First-principles data

La2Pd4AuSb3 (space group C222) by HSE06 → DOS near EF (about ±0.4 eV) 0.319 states/eV per atom
Y5Pt2Ag (space group I4/mcm) by HSEsol → DOS near EF (about ±0.4 eV) 0.817 states/eV per atom
Fe2SSe (space group P4mm) by rev-vdW-DF2 → DOS near EF (about ±0.4 eV) 0.748 states/eV per atom
CrAl (space group Imma) by r2SCAN → DOS near EF (about ±0.4 eV) 0.740 states/eV per atom